First-principles data

- LiTaO$_3$ in Cmcm, Ta-site Sn ($\mathrm{Sn_{Ta}}$), 1 of 6 replaced: r²SCAN+rVV10 net μ$_{spin}$ per cell 1 Bohr magnetons, maximum spin magnetic moment on a single atom 0.657 Bohr magnetons
- MgCrPd$_6$ in Pmmm, Cr-site vanadium, 1 of 4 replaced: r2SCAN meta-GGA (remark: doubtful) net μ$_{spin}$ per cell 2.302 Bohr magnetons
- HgZn$_2$SSe$_2$ in Pm, Zn-site Ga ($\mathrm{Ga_{Zn}}$) (site 2 of 4), 1 of 8 replaced: r2SCAN meta-GGA calculated widest band gap in the vicinity of the Fermi level 0.425 eV, calculated E$_{gap}$ (HOMO-LUMO) 0.000 eV
- Ir5Pt in P4/mmm: r²SCAN+SOC mean atomic volume 14.4 Å3/atom
- HfTiSi in Pnma, neutral Ti interstitial, 24-atom cell, from the pure elements: TPSS (remark: doubtful: it includes the strain energy of another functional's geometry) ΔE$_f$ 4.36 eV
- TaNb$_3$Mo$_4$ in Pmmm, neutral Nb vacancy defect ($\mathrm{Vac_{Nb}}$) (site 1 of 2), 32 atoms per supercell, pure elements as reference: HSE06 hybrid DFT (remark: doubtful: it includes the strain energy of another functional's geometry) ΔE$_f$ 5.29 eV
- MgGa12 in Im-3, neutral Mg-on-Ga antisite, 26-atom cell: HSE06 hybrid DFT N(E) within ~0.4 eV of E$_F$ 0.302 states/eV per atom
- ZrRhCuSi$_2$ (100) in I$\bar{4}$m2, film thickness 5.6 Å: HSE06 hybrid DFT (remark: doubtful: it includes the strain energy of another functional's geometry) surface energy σ 2.31 J m⁻²
- Al$_2$BPAs$_2$ in P3m1: DFT (PBEsol) (remark: without LO-TO splitting) highest Γ-point phonon frequency 645 1/cm
- Tl$_3$In$_2$I$_5$ in C2/m: DFT (PBEsol) min. optical phonon freq. at Γ (imag. as negative) 26.13 1/cm
- MgHg$_3$S$_4$ in P$\bar{4}$3m, Mg-site Au ($\mathrm{Au_{Mg}}$), 1 of 4 replaced: HSE06 hybrid DFT calculated widest band gap in the vicinity of the Fermi level 0.766 eV, calculated E$_{gap}$ (HOMO-LUMO) 0.000 eV
- Ca$_5$Sn$_3$H in Fmmm, neutral H vacancy defect ($\mathrm{Vac_{H}}$), 36-site supercell: HISS N(E) within ~0.4 eV of E$_F$ 0.372 states/eV per atom